Calculations on the (001) surface of Pd2Au4In3 (space group C2/c) (10.2 Å film) with MS-B86bl (remark: doubtful: it includes the strain energy of another functional's geometry) yield a surface energy per unit area of 0.73 J m⁻².
Calculations on the Sb$_{\mathrm{Se}}$ defect in HfPtS$_{2}$Se$_{2}$ (space group P$\bar{3}$m1, #164) (1-in-8 replacement) with HSE (remark: doubtful: a hybrid seldom loses a moment, so this one has probably kept a false state from its start) yield a calculated largest spacing between adjacent energy levels near the Fermi level of 0.366 eV, a calculated gap between the highest occupied and lowest unoccupied levels of 0.000 eV, a total spin magnetic moment of the cell of 0.000 Bohr magnetons and a maximum atom-resolved spin moment of 0.000 Bohr magnetons.
Calculations on a (111)-oriented slab of chromium platinum boride (Cr$_{2}$Pt$_{6}$B) (around 14 Å in thickness, indices relative to the ordered structure's axes, outermost Cr exchanged for W) with r²SCAN yield a net magnetic moment μ of 0.62 μB/atom.
Calculations on Pt$_{3}$Ge$_{2}$Si$_{2}$(001) (space group C2/m, #12) (5.0 Å thick layer) with r2SCAN+SOC yield a workfunction of 4.83 eV.